## Cs$_{2}$P$_{2}$SO$_{5}$ [Imm2, #44], (001)-plane biaxial strain: +1%
r2SCAN results
energy relative to the unstrained cell: 0.470 meV/atom
mean in-plane stress, positive in tension: 0.319 GPa

## SiGe [Fmmm, #69], (001)-plane biaxial strain: -1.5%
AM05 results
energy relative to the unstrained cell: 4.524 meV/atom
mean in-plane stress, positive in tension: -2.149 GPa